Computed values

r2SCAN with spin–orbit coupling run on YCo5Ge3 in Cmcm, No. 63 finished: magnetocrystalline anisotropy constant = 0.37 MJ/m³, magnetocrystalline anisotropy energy = 0.060 meV per magnetic atom, magnetic anisotropy field H_K = 1.6 T, hardness parameter κ = 1.20, BH_max limit = 63 kJ/m³
r2SCAN with spin–orbit coupling run on Co3Ni2Rh in Fddd, No. 70 finished: magnetocrystalline anisotropy constant = 0.022 MJ/m³, magnetocrystalline anisotropy energy = 0.0019 meV per magnetic atom
r2SCAN with spin–orbit coupling run on Fe4Ni5Rh2 in P-1, No. 2 finished: magnetocrystalline anisotropy constant = 1.05 MJ/m³, magnetocrystalline anisotropy energy = 0.095 meV per magnetic atom, magnetic anisotropy field H_K = 1.7 T, hardness parameter κ = 0.75, BH_max limit = 470 kJ/m³
r2SCAN with spin–orbit coupling run on MnSiS4 in C2/m, No. 12 finished: magnetocrystalline anisotropy constant = 0.024 MJ/m³, magnetocrystalline anisotropy energy = 0.016 meV per magnetic atom
r2SCAN with spin–orbit coupling run on Fe2TiAl in P4/mmm finished: magnetocrystalline anisotropy constant = -0.47 MJ/m³, magnetocrystalline anisotropy energy = -0.077 meV per magnetic atom
r2SCAN with spin–orbit coupling run on LiVSi2O6 in P2_1/c, No. 14 finished: magnetocrystalline anisotropy constant = 0.0095 MJ/m³, magnetocrystalline anisotropy energy = 0.0061 meV per magnetic atom
r2SCAN with spin–orbit coupling run on MnRh4AuGa2 in P4/mmm, No. 123 finished: magnetocrystalline anisotropy constant = 1.40 MJ/m³, magnetocrystalline anisotropy energy = 1.0 meV per magnetic atom, magnetic anisotropy field H_K = 6.2 T, hardness parameter κ = 2.34, BH_max limit = 64 kJ/m³
r2SCAN with spin–orbit coupling run on NiCo3As3S5 in R3, No. 146 finished: magnetocrystalline anisotropy constant = 0.13 MJ/m³, magnetocrystalline anisotropy energy = 0.035 meV per magnetic atom
r2SCAN with spin–orbit coupling run on Ni4Pd5Pt2 in C2/m, No. 12 finished: magnetocrystalline anisotropy constant = 1.73 MJ/m³, magnetocrystalline anisotropy energy = 0.40 meV per magnetic atom, magnetic anisotropy field H_K = 9.3 T, hardness parameter κ = 3.15, BH_max limit = 44 kJ/m³
r2SCAN with spin–orbit coupling run on VFe2Pd in P4/mmm, No. 123 finished: magnetocrystalline anisotropy constant = 0.67 MJ/m³, magnetocrystalline anisotropy energy = 0.073 meV per magnetic atom, magnetic anisotropy field H_K = 2.7 T, hardness parameter κ = 1.49, BH_max limit = 75 kJ/m³
r2SCAN with spin–orbit coupling run on TaMo3Fe8 in P3m1 finished: magnetocrystalline anisotropy constant = -0.076 MJ/m³, magnetocrystalline anisotropy energy = -0.0094 meV per magnetic atom
r2SCAN with spin–orbit coupling run on Sc12Co5In in Immm, No. 71 finished: magnetocrystalline anisotropy constant = 0.011 MJ/m³, magnetocrystalline anisotropy energy = 0.0080 meV per magnetic atom